First-principles data

compound  system  theory  shortest bond length from Cd to the ligand's phenolic O [Å]  longest bond length from Cd to the ligand's phenolic O [Å]  Cd–O$_{w}$ bond distance [Å]
[Cd(C$_{6}$H$_{4}$O$_{2}$)$_{2}$(H$_{2}$O)$_{2}$]2− in water  distorted trigonal bipyramidal, singlet, ligand bound by 3 phenolic O; ligand, in any protonation state: catecholate  B3LYP-D4/C-PCM with no outer waters  2.182  2.233  2.420